Simulation summary

* O vacancy near the interface of monoclinic HfO2(001) on amorphous SiO2, d = 1.5 Å from interface 1 into m-HfO2: TASK (remark: one site in one model; shallow levels aren't counted) favoured charge state with the Fermi level at the valence band edge of monoclinic HfO2 2 e, stable charge state at E_F = E_CBM of monoclinic HfO2 -1 e